First-principles data

With ωB97X-D3(BJ), we obtain for the exit-channel complex of the gas-phase InF3 + BBr3 → InBrF2 + BBr2F ligand exchange (2S+1 = 1) a In-F distance (bond that the reaction breaks) of 2.16 Å, a In-F Mayer bond order (bond that the reaction breaks) of 0.31, a B-Br distance (bond that the reaction breaks) of 4.33 Å, a B-Br Mayer bond order (bond that the reaction breaks) of 0.00, a In-Br distance (bond that the reaction forms) of 2.38 Å and a In-Br Mayer bond order (bond that the reaction forms) of 1.18.
With ωB97X-D3(BJ), we obtain for the gas-phase insertion pathway from InF3 + SiF2 to In(SiF3)F2 a In-F distance (reacting bond in the first reactant) of 1.92 Å, a In-F Mayer bond order (reacting bond in the first reactant) of 0.91 and a Hirshfeld charge on the In in the first reactant of 0.99 e.